{"formula": "gas-phase reaction Ni(acac)2 → Ni(acac) + acac", "case": "acac: acetylacetonate", "xc": "RPBE//PBE0-D3(BJ)", "remark": "not checked against measurements; a ground state's spin is unsure", "reaction enthalpy at 298 K [kJ/mol]": 324.2}
{"formula": "gas-phase reaction Co(Me-amd)2 → Co + CH3NC(CH3)N(CH3)N(CH3)C(CH3)NCH3", "case": "Me-amd: N,N'-dimethylacetamidinate", "xc": "rev-vdW-DF2//PBE0-D3(BJ)", "remark": "not checked against measurements; a ground state's spin is unsure", "reaction enthalpy at 298 K [kJ/mol]": 430.9}
{"formula": "the gas-phase oxidative addition Ru(tmm)(CO)2 + CH3CH2I → Ru(C2H5)(tmm)I(CO)2", "case": "tmm: trimethylenemethane", "xc": "r2SCAN-D4//ωB97X-D3(BJ)", "remark": "the same calculation in ωB97M-V missed its lab check on transition metals' reaction enthalpies; a species has a lower, rearranged form", "reaction enthalpy at 298 K [kJ/mol]": -41.4}
{"formula": "gas-phase reaction BMe2(iBu) → BHMe2 + Me2C=CH2", "xc": "ωB97M-V//PBE0-D3(BJ)", "remark": "not checked against measurements", "reaction enthalpy at 298 K [kJ/mol]": 118.5, "Gibbs energy of reaction at 298 K and 1 bar [kJ/mol]": 68, "Gibbs energy of reaction at 500 K and 1 bar [kJ/mol]": 32, "Gibbs energy of reaction at 700 K and 1 bar [kJ/mol]": -3}
{"formula": "gas-phase reaction AlH2(CH2CHCH2) → AlH + CH3CHCH2", "xc": "ωB97M-V//PBE0-D3(BJ)", "remark": "this method missed its lab check", "reaction enthalpy at 298 K [kJ/mol]": 129.1}
{"formula": "the gas-phase reaction Co(acac)3 + H2 → CoH(acac)2 + Hacac", "case": "acac: acetylacetonato", "xc": "PBE0-D3(BJ)", "remark": "not checked against measurements", "reaction enthalpy at 298 K [kJ/mol]": 82.1, "reaction entropy at 298 K and 1 bar [J/(mol K)]": 99}
{"formula": "gas-phase reaction RhH(PF3)4 + NH3 → Rh(NH2)(PF3)4 + H2", "xc": "PBE0-D3(BJ)", "remark": "not checked against measurements; a species has a lower, rearranged form", "reaction enthalpy at 298 K [kJ/mol]": 285.1, "reaction entropy at 298 K and 1 bar [J/(mol K)]": 14}
{"formula": "gas-phase reaction RuCl2(CO)3 → RuCl2(CO)2 + CO", "xc": "r2SCAN-D4//PBE0-D3(BJ)", "remark": "not checked against measurements", "reaction enthalpy at 298 K [kJ/mol]": 145.2}
{"formula": "gas-phase reaction Al(N(CH3)2)2(EtCp) → Al(N(CH3)2)(EtCp) + N(CH3)2", "xc": "rev-vdW-DF2//PBE0-D3(BJ)", "remark": "not checked against measurements", "reaction enthalpy at 298 K [kJ/mol]": 329.2}
{"formula": "gas-phase reaction Sc(Me-amd)Cp2 → Sc(CH3NC(CH2)NCH3)Cp + CpH", "case": "Me-amd: N,N'-dimethylacetamidinate", "xc": "CCSD(T)//PBE0-D3(BJ)", "remark": "not checked against measurements", "reaction enthalpy at 298 K [kJ/mol]": 301.4}
{"formula": "gas-phase reaction cymene → cyclo[C(C(CH3)2)CHCHC(CH3)CHCH] + H", "case": "cymene: p-cymene", "xc": "ωB97M(2)//PBE0-D3(BJ)", "remark": "not checked against measurements", "reaction enthalpy at 298 K [kJ/mol]": 366.9}
{"formula": "gas-phase reaction CH2CNH → CH2CN + H", "xc": "r2SCAN-D4//PBE0-D3(BJ)", "reaction enthalpy at 298 K [kJ/mol]": 288.2}
{"formula": "gas-phase reaction CHCF → CCF + H", "xc": "r2SCAN+rVV10//PBE0-D3(BJ)", "reaction enthalpy at 298 K [kJ/mol]": 533.8}
{"formula": "gas-phase reaction Sn(OEt)4 + H2S → Sn(OEt)3(SH) + EtOH", "xc": "PBE0-D3(BJ)", "remark": "not checked against measurements", "reaction enthalpy at 298 K [kJ/mol]": -41.6, "reaction entropy at 298 K and 1 bar [J/(mol K)]": 31}
{"formula": "gas-phase reaction SiF4 + H2O → SiF3(OH) + HF", "xc": "r2SCAN-D4//PBE0-D3(BJ)", "reaction enthalpy at 298 K [kJ/mol]": 31.1}
{"formula": "gas-phase reaction Si(NEtMe)4 + H2O → Si(NEtMe)3(OH) + HNEtMe", "xc": "r2SCAN-D4//PBE0-D3(BJ)", "remark": "not checked against measurements", "reaction enthalpy at 298 K [kJ/mol]": -43.6}
{"formula": "gas-phase reaction HfCp2Me2 + HF → HfCpMe2F + CpH", "xc": "PBE0-D3(BJ)", "remark": "not checked against measurements", "reaction enthalpy at 298 K [kJ/mol]": -24.6, "reaction entropy at 298 K and 1 bar [J/(mol K)]": 62}
{"formula": "gas-phase silylation reaction IrCl₃ + SiH₄ → Ir(SiH₃)Cl₂ + HCl", "xc": "PW6B95-D3(BJ)//ωB97X-D3(BJ)", "remark": "not checked against measurements; strong spin-orbit coupling is left out", "reaction enthalpy at 298 K [kJ/mol]": -86.5}
{"formula": "the gas-phase reaction SnMe(NMe2)3 → SnHMe(NMe2)2 + MeN=CH2", "xc": "PBE0-D3(BJ)", "remark": "not checked against measurements", "reaction enthalpy at 298 K [kJ/mol]": 107.5, "reaction entropy at 298 K and 1 bar [J/(mol K)]": 178}
{"formula": "gas-phase reaction In(iPr)Cl2 → InHCl2 + propene", "xc": "ωB97M-V//PBE0-D3(BJ)", "remark": "not checked against measurements", "reaction enthalpy at 298 K [kJ/mol]": 95.2, "Gibbs energy of reaction at 298 K and 1 bar [kJ/mol]": 47, "Gibbs energy of reaction at 500 K and 1 bar [kJ/mol]": 12, "Gibbs energy of reaction at 700 K and 1 bar [kJ/mol]": -23}
{"formula": "gas-phase reaction Mo(OiPr)6 + NH3 → Mo(NH2)(OiPr)5 + iPrOH", "xc": "ωB97M(2)//PBE0-D3(BJ)", "remark": "not checked against measurements", "reaction enthalpy at 298 K [kJ/mol]": 59.7}
{"formula": "protonolysis reaction WCl₅(g) + N₂H₄(g) → W(NH₂NH)Cl₄(g) + HCl(g)", "xc": "r2SCAN-D4//ωB97X-D3(BJ)", "remark": "the same calculation in ωB97M-V missed its lab check on transition metals' reaction enthalpies; strong spin-orbit coupling is left out", "reaction enthalpy at 298 K [kJ/mol]": -48.0}
{"formula": "gas-phase reaction HfBr4 + HF → HfFBr3 + HBr", "xc": "r2SCAN-D4//PBE0-D3(BJ)", "reaction enthalpy at 298 K [kJ/mol]": -27.5}
{"formula": "the gas-phase ligand exchange Pt(CH3)3Cp + AlH3 → PtH(CH3)2Cp + AlH2(CH3)", "xc": "PW6B95-D3(BJ)//ωB97X-D3(BJ)", "remark": "not checked against measurements", "reaction enthalpy at 298 K [kJ/mol]": -57.6}
{"formula": "the gas-phase ligand exchange RhCl3 + Zn(C2H5)2 → Rh(C2H5)Cl2 + Zn(C2H5)Cl", "xc": "ωB97M-V//ωB97X-D3(BJ)", "remark": "not checked against measurements; a ground state's spin is unsure", "reaction enthalpy at 298 K [kJ/mol]": -191.5, "Gibbs energy of reaction at 100 °C and 1 bar [kJ/mol]": -187.5, "Gibbs energy of reaction at 200 °C and 1 bar [kJ/mol]": -187.2, "Gibbs energy of reaction at 300 °C and 1 bar [kJ/mol]": -186.9, "Gibbs energy of reaction at 400 °C and 1 bar [kJ/mol]": -186.7}
{"formula": "homogeneous gas reaction in which InCl₃ and Al(CH₃)₃ swap ligands to yield In(CH₃)Cl₂ and Al(CH₃)₂Cl", "xc": "PW6B95-D3(BJ)//ωB97X-D3(BJ)", "remark": "not checked against measurements", "reaction enthalpy at 298 K [kJ/mol]": -72.3}
{"formula": "gas-phase reaction SiMe3(NEt2) → SiMe3(NHEt) + C2H4", "xc": "r2SCAN-D4//PBE0-D3(BJ)", "remark": "not checked against measurements", "reaction enthalpy at 298 K [kJ/mol]": 76.0}
{"formula": "gas-phase reaction Al(N(CH3)2)2(MeCp) → Al(cyclo[C(CH2)CHCHCHCH])(N(CH3)2) + HN(CH3)2", "xc": "PBE0-D3(BJ)", "remark": "not checked against measurements", "reaction enthalpy at 298 K [kJ/mol]": 223.0, "reaction entropy at 298 K and 1 bar [J/(mol K)]": 169}
{"formula": "gas-phase reaction GaMe2Cl + H2O → GaMeCl(OH) + CH4", "xc": "CCSD(T)//PBE0-D3(BJ)", "remark": "not checked against measurements", "reaction enthalpy at 298 K [kJ/mol]": -70.6}
{"formula": "gas-phase reaction SbH2(tBu) → SbH + isobutane", "xc": "CCSD(T)//PBE0-D3(BJ)", "remark": "not checked against measurements", "reaction enthalpy at 298 K [kJ/mol]": 64.5}
{"formula": "gas-phase reaction AlCl3 → AlCl2 + Cl", "xc": "rev-vdW-DF2//PBE0-D3(BJ)", "remark": "not checked against measurements", "reaction enthalpy at 298 K [kJ/mol]": 460.0}
{"formula": "gas-phase reaction TeH(tBu) → TeH2 + Me2C=CH2", "xc": "ωB97M-V//PBE0-D3(BJ)", "remark": "not checked against measurements", "reaction enthalpy at 298 K [kJ/mol]": 77.3, "Gibbs energy of reaction at 298 K and 1 bar [kJ/mol]": 30, "Gibbs energy of reaction at 500 K and 1 bar [kJ/mol]": -1, "Gibbs energy of reaction at 700 K and 1 bar [kJ/mol]": -32}